First-principles data

Crystal; System; Theory; Remark; Result
interstitial hydrogen close to the interface of o-Hf0.5Zr0.5O2(100) with amorphous SiO2; 2.3 Å inside o-Hf0.5Zr0.5O2 from interface #1, 1 O neighbours at charge +1, 1 Si neighbours at charge -1; HISS; "one site in one model; a metastable level in HSE06; the H stays a proton, with its electrons on the stack's own atoms; its depth differs with its charge; the same calculation in HSE06 missed its lab check"; "trap energy above the o-Hf0.5Zr0.5O2 valence band maximum, +1/0 transition 5.92 eV; trap energy above the o-Hf0.5Zr0.5O2 valence band maximum, 0/-1 transition 2.37 eV"
oxygen vacancy with an added nitrogen atom near the interface of orthorhombic Hf0.5Zr0.5O2(100) deposited on amorphous Al2O3; 0.0 angstroms inside the Al2O3 (amorphous) from interface 1; DFT-HSE06; "one site in one model; a metastable level; this method missed its lab check"; trap energy above the o-Hf0.5Zr0.5O2 valence band maximum, +3/+2 transition 1.63 eV